First-principles data

According to OFR2, TaMo2SeS5 in Cm (remark: doubtful: it includes the strain energy of another functional's geometry) has a mixing energy relative to TaMo2Se6 and TaMo2S6 in the Cm structure of -1.950 meV per atom.